compound  space group  functional  formation energy from the elements [eV per atom]
LaMgPt  P-62m  DFT (r2SCAN)  -0.96